Computed values

## 3C-SiC [F-43m], pair made of a vacant C site and P substituting for Si, 3C polytype, charge +2, spin 1/2, about C3v symmetry, nucleus: Si with 3 C at 1.84 to 1.86 Å, 3.27 Å from the atom with the most spin, mean of 3 alike
hybrid DFT (HSE06) results
remark: the isotropic part lacks core polarization
²⁹Si A-tensor principal component of least magnitude: -28.7 MHz
²⁹Si hyperfine parameter A_2 (principal values ordered by magnitude): -30.1 MHz
largest-magnitude principal component of A(²⁹Si): -53.1 MHz

## diamond cubic Si [Fd-3m], Au on Si's site next to Bi on Si's site, charge -1, spin 1/2, about C1 symmetry, nucleus: Si with 4 Si at 2.32 to 2.36 Å, 6.08 Å from the atom with the most spin
hybrid DFT (HSE06) results
remark: the isotropic part lacks core polarization
²⁹Si A-tensor principal component of least magnitude: -17.1 MHz
²⁹Si hyperfine parameter A_2 (principal values ordered by magnitude): -17.3 MHz
largest-magnitude principal component of A(²⁹Si): -25.7 MHz